DFT results

| Compound | Symmetry | System | Method | Electron affinity [eV] |
|---|---|---|---|---|
| In2Ga3P5 | I-4m2 | (100) surface, 7.9 Å film | HSEsol+SOC | 3.9 |
| Li2ZrF6(10-11) slab | P-31m, no. 162 | d_slab = 12.6 Å | LDA | 3.6 |
| RaPo(110) slab | Fm-3m, no. 225 | d_slab = 12.9 Å | PBEsol | 2.8 |
| Cs6AlSb3(010) slab | P2_1/m, no. 11 | d_slab = 12.9 Å | r²SCAN+rVV10 | 1.7 |